GGA-PBEsol run on LaNdNi4Ge2Sb2 (Imma, #74) finished: average distance between Nd and its 17 nearest neighbours = 3.261 angstrom